According to transition-state theory on optB88-vdW//r2SCAN+rVV10, the reaction [C2H3O2]* + Ru(PhEt)(Et-chd) → [C2H3O2]Ru(PhEt)* + Et-chd (Ru(PhEt)(Et-chd) = (1-ethyl-1,4-cyclohexadiene)(ethylbenzene)ruthenium) at a full inhibitor layer of acetic acid (bound by AcOH → C2H3O2* + ½ H2; 7.6 per nm²) on bare Ru(0001) (1.57 nm² cell, gas at 10 Pa) (remark: not checked against measurements; a higher saddle may lie on the way; from a constrained structure, not a true saddle; with estimated vibrations) has an activation energy of the reaction from the adsorbed state, from the local Arrhenius slope at 250 °C of 3.16 eV, a log10(k/s⁻¹) from the adsorbed state at 250 °C of -15.4 and a log10 of the reaction probability at 250 °C of -29.1.
At the transition-state theory on r2SCAN+rVV10 level, the reaction Hf(NMe2)4 → C8H23HfN4* + H* (by C-H scission; Hf(NMe2)4 = tetrakis(dimethylamido)hafnium) on clean (110) facet of Mo (A = 1.12 nm², P = 10 Pa) (remark: this method missed its lab check on sticking probabilities) shows an activation energy of the reaction from the adsorbed state, from the local Arrhenius slope at 250 °C of 0.35 eV, a lg(A/s⁻¹) for the forward reaction of the adsorbed reactant, T = 250 °C of 13.2, a log10(k/s⁻¹) from the adsorbed state at 250 °C of 9.8, a common logarithm of the rate coefficient for the reverse process (per second) at 250 °C of 1.1 and a log10 of the reaction probability at 250 °C of 0.0.
At the transition-state theory on rev-vdW-DF2//r2SCAN+rVV10 level, the reaction MoCp2H2 → C10H11Mo* + H* (by C-H scission; MoCp2H2 = bis(cyclopentadienyl)dihydridomolybdenum) on clean (111) facet of Pt (A = 1.07 nm², P = 10 Pa) (remark: this method missed its lab check on sticking probabilities; its electronic state is in doubt; the adsorbed molecule has a nearly broken bond; with estimated vibrations) shows an activation energy of the reaction from the adsorbed state, from the local Arrhenius slope at 250 °C of 0.72 eV and a log10(k/s⁻¹) from the adsorbed state at 250 °C of 6.8.
At the transition-state theory on optB88-vdW//r2SCAN+rVV10 level, the reaction Mo(CO)6 → Mo(CO)5* + CO on a-Si3N4 with 4.3 NH2/nm² and 4.3 NH/nm² (A = 1.16 nm², P = 10 Pa) (remark: r2SCAN+rVV10 missed its lab check on sticking probabilities; its edge-sharing tetrahedra may be unusually reactive; one patch of a glass that a learned potential made; the slab has a lower form) shows an activation energy of the reaction from the adsorbed state, from the local Arrhenius slope at 250 °C of 1.04 eV, a log10(k/s⁻¹) from the adsorbed state at 250 °C of 2.6, a common logarithm of the rate coefficient for the reverse process (per second) at 250 °C of 3.0 and a log10 of the reaction probability at 250 °C of -9.2.
At the transition-state theory on ωB97M-V//r2SCAN+rVV10 level, the reaction O-H* + MoO2Cl2 → O-MoO2Cl* + HCl at a full inhibitor layer of hexamethyldisilazane (bound by SiMe3(NHSiMe3) + H* → SiC3H9* + SiC3H11N; 2.8 per nm²), less one molecule per cell, on amorphous SiO2 with 4.1×10¹⁴ OH/cm² (A = 1.45 nm², P = 10 Pa) (remark: not checked against measurements; one patch of a glass that a learned potential made; the slab has a lower form; with estimated vibrations) shows an activation energy of the reaction from the adsorbed state, from the local Arrhenius slope at 400 °C of 0.73 eV, a log10(k/s⁻¹) from the adsorbed state at 400 °C of 6.8, a common logarithm of the rate coefficient for the reverse process (per second) at 400 °C of 8.2, an Ea for desorption of the gaseous product (Arrhenius, 400 °C) of 0.37 eV, a base-10 logarithm of the product desorption rate constant in s⁻¹ at 400 °C of 12.4 and a log10 of the reaction probability at 400 °C of -6.6.
According to transition-state theory on rev-vdW-DF2//r2SCAN+rVV10, the reaction [C5H4N]* + HfCp2Me2 → Me* + [C5H4N]Hf(C5H5)2Me* (HfCp2Me2 = bis(cyclopentadienyl)dimethylhafnium) at a full inhibitor layer of pyridine (bound by pyridine → C5H4N* + ½ H2; 4.7 per nm²) on clean (110) facet of W (A = 1.48 nm², P = 10 Pa) (remark: not checked against measurements; a higher saddle may lie on the way; from a constrained structure, not a true saddle; with estimated vibrations) has an activation energy of the reaction from the adsorbed state, from the local Arrhenius slope at 250 °C of 2.38 eV, a log10(k/s⁻¹) from the adsorbed state at 250 °C of -12.9, a common logarithm of the rate coefficient for the reverse process (per second) at 250 °C of 8.5 and a log₁₀ of the forward reaction rate per surface site (s⁻¹) at 250 °C, back reaction ignored of -22.1.
According to transition-state theory on r2SCAN+rVV10, the reaction O-H* + SiH3Me → O-SiH2Me* + H2 (SiH3Me = methylsilane) on a-Si2N2O (NH2: 1.7 nm⁻², OH: 3.4 nm⁻², NH: 3.4 nm⁻²) (A = 1.18 nm², P = 10 Pa) (remark: this method missed its lab check on sticking probabilities; its edge-sharing tetrahedra may be unusually reactive; one patch of a glass that a learned potential made; the slab has a lower form) has an activation energy of the reaction from the adsorbed state, from the local Arrhenius slope at 250 °C of 1.25 eV, a lg(A/s⁻¹) for the forward reaction of the adsorbed reactant, T = 250 °C of 11.4, a log10(k/s⁻¹) from the adsorbed state at 250 °C of -0.7, a common logarithm of the rate coefficient for the reverse process (per second) at 250 °C of -7.6 and a log10 of the reaction probability at 250 °C of -13.0.
At the transition-state theory on HSE06-D3(BJ)//r2SCAN+rVV10 level, the reaction [C8H17S]* + MoO2Cl2 → Cl* + [C8H17S]MoO2Cl at a full inhibitor layer of 1-octanethiol (bound by OctSH + OH* → C8H17S* + H2O; 4.5 per nm²), less one molecule per cell, on amorphous Al2O3 with 7.2×10¹⁴ OH/cm² (A = 1.11 nm², P = 10 Pa) (remark: not checked against measurements; from a constrained structure, not a true saddle; one patch of a glass that a learned potential made; the slab has a lower form; the true top may be higher; with estimated vibrations) shows an activation energy of the reaction from the adsorbed state, from the local Arrhenius slope at 400 °C of 0.69 eV, a log10(k/s⁻¹) from the adsorbed state at 400 °C of 8.0, a common logarithm of the rate coefficient for the reverse process (per second) at 400 °C of 10.1 and a log10 of the reaction probability at 400 °C of -1.0.